Relaxed structures from a DFT study of TaCl5 adsorbed on Al-terminated Al3Ta(110) precovered with 7.2 CH3 per nm²

They can include metastable forms and reference structures, such as a clean host or a free molecule. Learned potentials proposed many of the starting structures, and made any amorphous part.

A slab (Al66C10Cl5H30Ta19), relaxed in rev-vdW-DF2 with the first 48 atoms held:
130
Lattice="10.8783 0 0 -2.7196 12.8247 0 0 0 27.5" pbc="T T F"
Al 1.36 2.138 6
Al 4.079 2.138 6
Al 6.799 2.138 6
Al 9.518 2.138 6
Al -1.36 6.412 6
Al 1.36 6.412 6
Al 4.079 6.412 6
Al 6.799 6.412 6
Al -1.36 10.687 6
Al 1.36 10.687 6
Al 4.079 10.687 6
Al 6.799 10.687 6
Al 0 0 7.36
Ta 2.72 0 7.36
Al 5.439 0 7.36
Ta 8.159 0 7.36
Ta 0 4.275 7.36
Al 2.72 4.275 7.36
Ta 5.439 4.275 7.36
Al 8.159 4.275 7.36
Al 0 8.55 7.36
Ta 2.72 8.55 7.36
Al 5.439 8.55 7.36
Ta 8.159 8.55 7.36
Al 1.36 2.138 8.72
Al 4.079 2.138 8.72
Al 6.799 2.138 8.72
Al 9.518 2.138 8.72
Al -1.36 6.412 8.72
Al 1.36 6.412 8.72
Al 4.079 6.412 8.72
Al 6.799 6.412 8.72
Al -1.36 10.687 8.72
Al 1.36 10.687 8.72
Al 4.079 10.687 8.72
Al 6.799 10.687 8.72
Ta 0 0 10.079
Al 2.72 0 10.079
Ta 5.439 0 10.079
Al 8.159 0 10.079
Al 0 4.275 10.079
Ta 2.72 4.275 10.079
Al 5.439 4.275 10.079
Ta 8.159 4.275 10.079
Ta 0 8.55 10.079
Al 2.72 8.55 10.079
Ta 5.439 8.55 10.079
Al 8.159 8.55 10.079
Al 1.35 10.675 11.333
Al 1.379 2.135 11.384
Al 4.076 2.154 11.4
Al 1.34 6.421 11.449
Al 6.806 6.443 11.401
Al 6.804 2.137 11.471
Al 9.543 2.116 11.459
Al 4.098 6.438 11.451
Al 9.502 6.38 11.49
Al -1.365 10.653 11.467
Al 4.061 10.705 11.477
Al 6.797 10.686 11.465
Ta 8.162 0.015 12.712
Ta 0.058 4.22 12.702
Ta 5.455 4.295 12.702
Ta 2.69 8.554 12.71
Ta 0.022 12.785 12.715
Ta 8.128 8.527 12.845
Al 2.753 4.397 12.949
Al 5.377 8.664 12.947
Al 0.032 -0.001 12.974
Al 5.457 0.04 13.036
Al 8.194 4.113 12.975
Al -0.032 8.455 12.991
Al 1.379 10.661 13.899
Al 1.463 2.187 14.034
Al 6.815 6.3 14
Al 4.07 2.212 14.053
Al 1.397 6.441 14.249
Al 6.769 10.888 14.248
Al 9.587 2.049 14.297
Al 6.784 2.09 14.316
Al -1.254 6.081 14.284
Al 4.121 6.366 14.283
Al -1.305 10.651 14.265
Al 4.032 10.738 14.315
H 7.907 8.638 15.084
C 7.168 7.808 15.31
H 6.242 8.3 15.628
C 2.856 2.378 15.797
H 1.897 1.978 16.194
H 2.965 3.391 16.211
C 9.219 5.631 16.198
C 1.181 7.017 16.175
H 7.631 7.311 16.173
C -0.711 10.395 16.178
C 7.013 11.131 16.23
H 3.567 1.694 16.305
C 9.821 1.851 16.325
C 6.551 2.277 16.309
H 8.268 5.089 16.331
C 4.347 6.3 16.285
H 0.248 7.573 16.338
H 0.298 9.955 16.264
C 3.729 10.659 16.306
H 2.016 7.693 16.409
H -0.11 1.325 16.499
H -0.842 4.943 16.468
H 7.9 11.739 16.459
H 5.599 2.76 16.578
H 5.307 5.834 16.557
H 2.723 10.291 16.562
H 6.138 11.693 16.584
H 8.982 1.262 16.707
H 7.346 2.913 16.726
H 9.832 2.879 16.712
H 3.548 5.687 16.731
H -1.395 9.722 16.721
H -0.688 11.363 16.702
H 6.6 1.302 16.821
H 4.296 7.296 16.752
H 4.452 9.972 16.777
H 7.083 10.202 16.815
H 3.857 11.651 16.768
H 1.2 6.169 16.876
H 9.25 6.462 16.918
Cl 0.927 3.713 18.519
Cl 1.196 0.481 18.682
Cl 8.636 3.511 19.223
Cl 8.877 0.258 19.296
Ta 10.401 2.005 19.29
Cl -0.014 2.119 21.491

A slab (Al66C10Cl5H30Ta19), relaxed in rev-vdW-DF2 with the first 48 atoms held:
130
Lattice="10.8783 0 0 -2.7196 12.8247 0 0 0 27.5" pbc="T T F"
Al 1.36 2.138 6
Al 4.079 2.138 6
Al 6.799 2.138 6
Al 9.518 2.138 6
Al -1.36 6.412 6
Al 1.36 6.412 6
Al 4.079 6.412 6
Al 6.799 6.412 6
Al -1.36 10.687 6
Al 1.36 10.687 6
Al 4.079 10.687 6
Al 6.799 10.687 6
Al 0 0 7.36
Ta 2.72 0 7.36
Al 5.439 0 7.36
Ta 8.159 0 7.36
Ta 0 4.275 7.36
Al 2.72 4.275 7.36
Ta 5.439 4.275 7.36
Al 8.159 4.275 7.36
Al 0 8.55 7.36
Ta 2.72 8.55 7.36
Al 5.439 8.55 7.36
Ta 8.159 8.55 7.36
Al 1.36 2.138 8.72
Al 4.079 2.138 8.72
Al 6.799 2.138 8.72
Al 9.518 2.138 8.72
Al -1.36 6.412 8.72
Al 1.36 6.412 8.72
Al 4.079 6.412 8.72
Al 6.799 6.412 8.72
Al -1.36 10.687 8.72
Al 1.36 10.687 8.72
Al 4.079 10.687 8.72
Al 6.799 10.687 8.72
Ta 0 0 10.079
Al 2.72 0 10.079
Ta 5.439 0 10.079
Al 8.159 0 10.079
Al 0 4.275 10.079
Ta 2.72 4.275 10.079
Al 5.439 4.275 10.079
Ta 8.159 4.275 10.079
Ta 0 8.55 10.079
Al 2.72 8.55 10.079
Ta 5.439 8.55 10.079
Al 8.159 8.55 10.079
Al 1.375 6.392 11.365
Al 4.083 6.411 11.378
Al -1.363 10.65 11.358
Al 1.347 10.677 11.382
Al 4.076 10.699 11.395
Al 6.784 2.174 11.48
Al 9.513 2.17 11.484
Al -1.347 6.426 11.461
Al 6.792 6.455 11.494
Al 6.79 10.686 11.499
Al 1.35 2.112 11.555
Al 4.081 2.111 11.563
Ta 8.102 0.034 12.658
Ta 0.038 4.307 12.729
Ta 5.446 4.335 12.747
Ta -0.037 12.699 12.702
Al 5.395 0.038 12.902
Al 2.74 4.14 12.929
Al 8.18 4.412 12.93
Al 0.016 8.505 12.853
Ta 2.737 8.595 12.901
Ta 8.193 8.562 12.875
Al 8.08 12.817 12.861
Al 5.499 8.661 13.162
Al -1.452 10.696 13.918
Al 1.365 6.335 13.976
Al 4.167 6.423 13.977
Al 1.268 10.736 14.046
Al 4.059 10.88 14.071
Al 6.867 2.112 14.237
Al 9.564 2.181 14.235
H 1.822 1.004 14.252
Al -1.282 6.359 14.287
Al 6.658 11.03 14.347
H 3.467 1.791 14.391
Al 6.838 6.36 14.374
C 2.528 1.589 14.928
Al 1.064 3.034 15.176
Al 4.815 3.565 15.193
C 8.756 9.191 15.251
H 0.437 0.405 15.556
H -1.339 8.523 15.601
H 7.787 8.876 15.648
H 4.914 0.779 15.702
H 2.721 1.003 15.841
C 10.612 1.214 15.777
C 8.285 2.897 15.827
Ta 2.901 8.755 15.822
H -1.938 10.122 15.843
H 9.643 0.71 15.895
C 5.83 1.364 15.864
H 7.443 3.594 15.926
H 6.635 0.616 15.952
H 9.151 3.554 16.013
Cl 2.644 6.206 15.952
C -0.746 6.512 16.231
Cl 0.761 10.114 16.195
C 7.07 6.072 16.363
H 0.171 7.089 16.423
Cl 5.082 8.219 16.439
Cl 3.683 11.015 16.414
C 6.863 11.171 16.356
H 8.23 2.162 16.642
H 7.842 5.342 16.626
H -0.544 5.491 16.584
H 7.852 11.48 16.721
H 6.147 11.933 16.698
H -0.059 1.611 16.78
H 5.789 1.843 16.848
H 6.119 5.734 16.799
H 7.336 7.006 16.877
H 9.368 6.952 16.883
H 6.592 10.235 16.862
C 1.034 3.621 17.097
C 4.466 3.769 17.133
H 1.512 4.556 17.402
H 3.864 2.925 17.503
H -0.003 3.664 17.47
H 3.98 4.697 17.452
H 5.443 3.723 17.641
H 1.529 2.809 17.66
Cl 2.242 8.287 18.103

A slab (Al66C10Cl5H30Ta19), relaxed in rev-vdW-DF2 with the first 48 atoms held:
130
Lattice="10.8783 0 0 -2.7196 12.8247 0 0 0 27.5" pbc="T T F"
Al 1.36 2.138 6
Al 4.079 2.138 6
Al 6.799 2.138 6
Al 9.518 2.138 6
Al -1.36 6.412 6
Al 1.36 6.412 6
Al 4.079 6.412 6
Al 6.799 6.412 6
Al -1.36 10.687 6
Al 1.36 10.687 6
Al 4.079 10.687 6
Al 6.799 10.687 6
Al 0 0 7.36
Ta 2.72 0 7.36
Al 5.439 0 7.36
Ta 8.159 0 7.36
Ta 0 4.275 7.36
Al 2.72 4.275 7.36
Ta 5.439 4.275 7.36
Al 8.159 4.275 7.36
Al 0 8.55 7.36
Ta 2.72 8.55 7.36
Al 5.439 8.55 7.36
Ta 8.159 8.55 7.36
Al 1.36 2.138 8.72
Al 4.079 2.138 8.72
Al 6.799 2.138 8.72
Al 9.518 2.138 8.72
Al -1.36 6.412 8.72
Al 1.36 6.412 8.72
Al 4.079 6.412 8.72
Al 6.799 6.412 8.72
Al -1.36 10.687 8.72
Al 1.36 10.687 8.72
Al 4.079 10.687 8.72
Al 6.799 10.687 8.72
Ta 0 0 10.079
Al 2.72 0 10.079
Ta 5.439 0 10.079
Al 8.159 0 10.079
Al 0 4.275 10.079
Ta 2.72 4.275 10.079
Al 5.439 4.275 10.079
Ta 8.159 4.275 10.079
Ta 0 8.55 10.079
Al 2.72 8.55 10.079
Ta 5.439 8.55 10.079
Al 8.159 8.55 10.079
Al 1.371 2.12 11.34
Al 1.325 6.42 11.444
Al 4.102 6.422 11.441
Al 6.834 6.429 11.392
Al -1.38 10.679 11.445
Al 1.356 10.692 11.396
Al 4.058 10.685 11.381
Al 6.812 2.139 11.459
Al 9.545 2.094 11.471
Al 4.064 2.17 11.477
Al 6.769 10.668 11.459
Al 9.506 6.411 11.671
Ta 0.06 4.191 12.745
Ta 5.497 4.292 12.737
Ta 2.695 8.54 12.717
Ta -0.005 12.817 12.713
Ta 5.406 12.784 12.692
Ta 8.102 8.617 12.767
Al -0.014 8.608 12.94
Al 8.143 12.688 12.948
Al 5.417 0.139 12.951
Al 8.206 4.116 13.024
Al 2.78 4.342 12.985
Al 5.386 8.545 12.983
Al 1.385 2.081 13.907
Al 6.886 6.356 13.962
Al 3.985 10.756 14.026
Al 1.406 10.771 14.067
Al 1.25 6.415 14.159
Al 4.12 6.385 14.24
Al 9.543 1.835 14.297
Al 6.804 2.054 14.309
Al 4.058 2.22 14.294
Al -1.312 10.713 14.302
Al 6.694 10.697 14.287
H 8.534 8.39 14.886
Al -0.666 4.583 15.173
C 8.031 7.418 15.199
H 8.868 6.825 15.592
C 2.641 10.936 15.821
H 7.395 7.739 16.04
C 0.968 7.037 16.066
C 10.125 1.486 16.214
C 3.476 2.55 16.2
H -0.016 7.519 16.191
H 1.728 7.817 16.234
H 3.617 10.561 16.199
H 2.514 11.949 16.232
H 10.052 0.394 16.348
C 6.742 1.754 16.304
H 2.509 3.082 16.266
C 4.312 6.517 16.285
H 1.949 10.239 16.334
C 6.314 10.446 16.253
C -1.142 10.692 16.309
H 5.614 9.607 16.418
H 0.273 1.78 16.491
H 5.312 6.134 16.515
H 4.176 7.571 16.55
H 7.444 0.948 16.56
H 5.745 1.456 16.656
H 3.361 1.599 16.748
H 4.214 3.175 16.727
H 3.511 5.865 16.661
H -0.116 10.89 16.654
H 5.865 11.351 16.696
H -1.766 11.504 16.719
H -1.471 9.743 16.762
H 7.217 10.203 16.83
H 9.447 1.954 16.942
H 7.023 2.658 16.866
H 1.087 6.29 16.864
C 9.624 4.701 17.046
H 8.618 4.269 17.169
H 9.597 5.736 17.414
H -0.564 4.135 17.692
Cl 5.726 4.546 18.716
Cl 6.365 7.739 18.731
Cl 3.149 8.371 18.916
Cl 2.534 5.144 19.003
Ta 4.463 6.457 19.167
Cl 4.624 6.457 21.419

A slab (Al66C10Cl5H30Ta19, net moment 0.5 μB), relaxed in rev-vdW-DF2 with the first 48 atoms held:
130
Lattice="10.8783 0 0 -2.7196 12.8247 0 0 0 27.5" pbc="T T F"
Al 1.36 2.138 6
Al 4.079 2.138 6
Al 6.799 2.138 6
Al 9.518 2.138 6
Al -1.36 6.412 6
Al 1.36 6.412 6
Al 4.079 6.412 6
Al 6.799 6.412 6
Al -1.36 10.687 6
Al 1.36 10.687 6
Al 4.079 10.687 6
Al 6.799 10.687 6
Al 0 0 7.36
Ta 2.72 0 7.36
Al 5.439 0 7.36
Ta 8.159 0 7.36
Ta 0 4.275 7.36
Al 2.72 4.275 7.36
Ta 5.439 4.275 7.36
Al 8.159 4.275 7.36
Al 0 8.55 7.36
Ta 2.72 8.55 7.36
Al 5.439 8.55 7.36
Ta 8.159 8.55 7.36
Al 1.36 2.138 8.72
Al 4.079 2.138 8.72
Al 6.799 2.138 8.72
Al 9.518 2.138 8.72
Al -1.36 6.412 8.72
Al 1.36 6.412 8.72
Al 4.079 6.412 8.72
Al 6.799 6.412 8.72
Al -1.36 10.687 8.72
Al 1.36 10.687 8.72
Al 4.079 10.687 8.72
Al 6.799 10.687 8.72
Ta 0 0 10.079
Al 2.72 0 10.079
Ta 5.439 0 10.079
Al 8.159 0 10.079
Al 0 4.275 10.079
Ta 2.72 4.275 10.079
Al 5.439 4.275 10.079
Ta 8.159 4.275 10.079
Ta 0 8.55 10.079
Al 2.72 8.55 10.079
Ta 5.439 8.55 10.079
Al 8.159 8.55 10.079
Al 4.086 2.119 11.433
Al 6.795 2.13 11.397
Al 9.519 2.145 11.362
Al 1.348 2.16 11.446
Al -1.351 6.407 11.442
Al 1.363 10.696 11.443
Al 4.093 10.694 11.385
Al 6.805 10.688 11.392
Al 1.386 6.415 11.47
Al 6.781 6.408 11.465
Al -1.354 10.697 11.47
Al 4.089 6.392 11.584
Ta 2.722 0.039 12.688
Ta 5.44 4.177 12.741
Ta 2.773 8.6 12.696
Ta -0.023 4.26 12.794
Ta 8.157 0.019 12.855
Al 0.04 0.05 12.888
Al 2.693 4.192 12.883
Al 8.127 4.254 12.867
Al 0.046 8.619 12.893
Ta 8.189 8.591 12.915
Al 2.677 12.776 12.934
Al 5.47 8.518 12.977
Al 9.559 2.085 14.006
Al 4.04 10.675 14.041
Al 6.777 2.2 14.079
Al -1.366 6.564 14.062
Al 6.798 10.722 14.069
Al 6.706 6.35 14.197
Al 1.48 6.666 14.188
Al -1.323 10.964 14.243
Al 4.082 1.962 14.261
Al 1.403 2.215 14.317
Al 1.36 10.597 14.257
H 4.937 4.657 14.76
H -0.254 4.276 15.034
Al 3.954 7.395 14.997
H 3.211 4.849 15.168
C 4.179 5.363 15.249
C -1.045 5.029 15.318
C 8.617 8.29 15.349
H 8.935 4.457 15.575
H -1.747 9.184 15.714
Ta 8.107 0.074 15.834
H 7.629 8.277 15.822
H 9.165 7.49 15.897
C 1.027 9.837 16.097
C 4.215 1.479 16.205
Cl 10.057 1.464 16.219
C 1.649 2.868 16.224
H -0.616 5.45 16.239
C 6.912 5.938 16.166
C 1.474 6.516 16.212
H 0.13 9.208 16.152
Cl 3.474 11.452 16.212
C -1.338 11.576 16.155
Cl 7.098 2.337 16.325
H 6.62 4.893 16.327
H 4.484 5.222 16.302
H 1.887 9.182 16.281
Cl 6.621 10.797 16.338
H -0.363 12.061 16.295
H -2.104 12.348 16.272
H 5.031 0.777 16.38
H 2.566 3.453 16.355
H 3.286 0.962 16.471
H 0.802 3.509 16.505
H 1.441 5.475 16.557
H 7.925 6.051 16.561
H 0.599 7.056 16.605
H 2.33 6.984 16.72
H 6.263 6.571 16.782
C 4.404 8.165 16.783
H 5.423 8.572 16.838
H 1.684 2.045 16.949
H 4.348 2.335 16.88
H 0.972 10.58 16.902
H -1.473 10.834 16.953
H 3.736 8.962 17.134
H 4.348 7.347 17.523
Cl 8.072 0.079 18.266

A slab (Al66C10Cl5H30Ta19), relaxed in rev-vdW-DF2 with the first 48 atoms held:
130
Lattice="10.8783 0 0 -2.7196 12.8247 0 0 0 27.5" pbc="T T F"
Al 1.36 2.138 6
Al 4.079 2.138 6
Al 6.799 2.138 6
Al 9.518 2.138 6
Al -1.36 6.412 6
Al 1.36 6.412 6
Al 4.079 6.412 6
Al 6.799 6.412 6
Al -1.36 10.687 6
Al 1.36 10.687 6
Al 4.079 10.687 6
Al 6.799 10.687 6
Al 0 0 7.36
Ta 2.72 0 7.36
Al 5.439 0 7.36
Ta 8.159 0 7.36
Ta 0 4.275 7.36
Al 2.72 4.275 7.36
Ta 5.439 4.275 7.36
Al 8.159 4.275 7.36
Al 0 8.55 7.36
Ta 2.72 8.55 7.36
Al 5.439 8.55 7.36
Ta 8.159 8.55 7.36
Al 1.36 2.138 8.72
Al 4.079 2.138 8.72
Al 6.799 2.138 8.72
Al 9.518 2.138 8.72
Al -1.36 6.412 8.72
Al 1.36 6.412 8.72
Al 4.079 6.412 8.72
Al 6.799 6.412 8.72
Al -1.36 10.687 8.72
Al 1.36 10.687 8.72
Al 4.079 10.687 8.72
Al 6.799 10.687 8.72
Ta 0 0 10.079
Al 2.72 0 10.079
Ta 5.439 0 10.079
Al 8.159 0 10.079
Al 0 4.275 10.079
Ta 2.72 4.275 10.079
Al 5.439 4.275 10.079
Ta 8.159 4.275 10.079
Ta 0 8.55 10.079
Al 2.72 8.55 10.079
Ta 5.439 8.55 10.079
Al 8.159 8.55 10.079
Al 1.371 2.125 11.336
Al 1.35 6.427 11.443
Al 4.106 6.429 11.44
Al 6.815 6.44 11.4
Al 1.36 10.696 11.392
Al 4.066 10.703 11.387
Al 6.81 2.141 11.451
Al 9.543 2.101 11.461
Al 4.061 2.165 11.47
Al 9.506 6.389 11.507
Al -1.363 10.656 11.478
Al 6.789 10.672 11.475
Ta 0.065 4.223 12.702
Ta 5.479 4.29 12.723
Ta 2.715 8.554 12.717
Ta -0.001 12.812 12.725
Ta 5.415 12.816 12.683
Ta 8.137 8.538 12.853
Al 5.392 8.614 12.934
Al 8.156 12.761 12.947
Al 5.423 0.158 12.956
Al 8.213 4.117 12.984
Al 2.767 4.337 12.998
Al -0.004 8.51 13.032
Al 1.401 2.119 13.909
Al 6.843 6.302 13.987
Al 4.005 10.784 14.037
Al 1.418 10.748 14.053
Al 4.14 6.347 14.242
Al 1.415 6.434 14.214
Al 9.584 2.028 14.285
Al 6.825 2.095 14.296
Al 4.066 2.237 14.3
Al -1.23 6.052 14.315
Al -1.304 10.694 14.306
Al 6.699 10.896 14.31
H 7.949 8.658 15.054
C 7.243 7.799 15.288
H 6.316 8.271 15.634
C 2.748 10.974 15.808
C 1.162 7.047 16.127
H 7.741 7.323 16.142
C 10.2 1.779 16.193
C 3.48 2.501 16.216
C 9.248 5.587 16.229
H 2.759 12.006 16.189
H 0.312 1.294 16.273
C 6.869 1.959 16.304
H 2.439 2.857 16.324
C 4.354 6.432 16.283
H 0.224 7.602 16.272
H 1.891 10.443 16.273
H 3.592 10.419 16.273
C -1.042 10.466 16.292
C 6.573 11.006 16.316
H 8.284 5.065 16.352
H 1.987 7.739 16.352
H -0.833 4.873 16.489
H 5.336 6.003 16.509
H -0.113 9.919 16.521
H 7.303 0.984 16.577
H 4.272 7.484 16.583
H 5.634 11.519 16.58
H 9.495 1.145 16.75
H 7.504 2.746 16.741
H 10.272 2.753 16.703
H 4.119 3.248 16.712
H 3.536 5.817 16.682
H 7.39 11.644 16.686
H 3.55 1.549 16.77
H 5.881 2.04 16.772
H -1.861 9.898 16.76
H -0.979 11.45 16.785
H 1.185 6.223 16.857
H 6.612 10.058 16.87
H 9.291 6.409 16.958
Cl 6.437 7.783 18.733
Cl 5.857 4.585 18.789
Cl 3.242 8.366 18.954
Cl 2.663 5.149 19.122
Ta 4.574 6.472 19.255
Cl 4.774 6.52 21.499

A slab (Al66C10H30Ta18), relaxed in rev-vdW-DF2 with the first 48 atoms held:
124
Lattice="10.8783 0 0 -2.7196 12.8247 0 0 0 27.5" pbc="T T F"
Al 1.36 2.138 6
Al 4.079 2.138 6
Al 6.799 2.138 6
Al 9.518 2.138 6
Al -1.36 6.412 6
Al 1.36 6.412 6
Al 4.079 6.412 6
Al 6.799 6.412 6
Al -1.36 10.687 6
Al 1.36 10.687 6
Al 4.079 10.687 6
Al 6.799 10.687 6
Al 0 0 7.36
Ta 2.72 0 7.36
Al 5.439 0 7.36
Ta 8.159 0 7.36
Ta 0 4.275 7.36
Al 2.72 4.275 7.36
Ta 5.439 4.275 7.36
Al 8.159 4.275 7.36
Al 0 8.55 7.36
Ta 2.72 8.55 7.36
Al 5.439 8.55 7.36
Ta 8.159 8.55 7.36
Al 1.36 2.138 8.72
Al 4.079 2.138 8.72
Al 6.799 2.138 8.72
Al 9.518 2.138 8.72
Al -1.36 6.412 8.72
Al 1.36 6.412 8.72
Al 4.079 6.412 8.72
Al 6.799 6.412 8.72
Al -1.36 10.687 8.72
Al 1.36 10.687 8.72
Al 4.079 10.687 8.72
Al 6.799 10.687 8.72
Ta 0 0 10.079
Al 2.72 0 10.079
Ta 5.439 0 10.079
Al 8.159 0 10.079
Al 0 4.275 10.079
Ta 2.72 4.275 10.079
Al 5.439 4.275 10.079
Ta 8.159 4.275 10.079
Ta 0 8.55 10.079
Al 2.72 8.55 10.079
Ta 5.439 8.55 10.079
Al 8.159 8.55 10.079
Al 1.35 10.678 11.33
Al 1.379 2.134 11.376
Al 4.076 2.156 11.407
Al 1.341 6.42 11.448
Al 4.1 6.439 11.45
Al 6.806 6.444 11.4
Al 6.805 2.137 11.472
Al 9.545 2.112 11.467
Al 9.502 6.38 11.493
Al -1.366 10.654 11.467
Al 4.06 10.705 11.475
Al 6.794 10.684 11.466
Ta 8.158 0.011 12.709
Ta 0.063 4.22 12.698
Ta 5.459 4.297 12.702
Ta 2.689 8.554 12.71
Ta 0.021 12.792 12.716
Ta 8.128 8.533 12.846
Al 2.756 4.397 12.949
Al 5.377 8.666 12.948
Al 5.456 0.05 13.042
Al 8.199 4.109 12.976
Al -0.032 8.455 13
Al -2.691 12.813 12.965
Al 1.376 10.666 13.89
Al 1.467 2.184 14.024
Al 6.821 6.303 13.994
Al 4.071 2.22 14.069
Al 1.4 6.444 14.246
Al 9.593 2.04 14.308
Al 6.788 2.099 14.326
Al -1.247 6.062 14.292
Al 4.125 6.371 14.278
Al -1.306 10.652 14.27
Al 4.026 10.742 14.305
Al 6.76 10.897 14.264
H 7.91 8.645 15.077
C 7.188 7.801 15.31
H 6.259 8.281 15.636
C 2.864 2.411 15.825
H 1.875 2.059 16.192
H 2.999 3.431 16.215
C 9.221 5.603 16.206
C 1.189 6.995 16.182
H 7.667 7.312 16.169
C -0.762 10.432 16.203
C 9.992 1.79 16.27
C 6.63 2.279 16.328
H 8.253 5.092 16.337
C 4.36 6.312 16.28
H 0.261 7.561 16.349
H 0.246 9.995 16.311
C 3.674 10.655 16.29
C 6.937 11.103 16.259
H -0.026 1.115 16.419
H 3.545 1.717 16.356
H 2.03 7.659 16.428
H -0.867 4.88 16.463
H 5.322 5.846 16.549
H 2.662 10.288 16.523
H 7.849 11.653 16.524
H 5.698 2.786 16.623
H 6.084 11.711 16.59
H 7.461 2.876 16.734
H 3.563 5.701 16.733
H 4.313 7.309 16.744
H -1.456 9.77 16.746
H -0.745 11.411 16.71
H 6.658 1.291 16.817
H 9.143 1.318 16.784
H 10.216 2.745 16.769
H 4.384 9.963 16.771
H 6.933 10.16 16.826
H 3.795 11.644 16.759
H 1.196 6.139 16.874
H 9.281 6.43 16.928
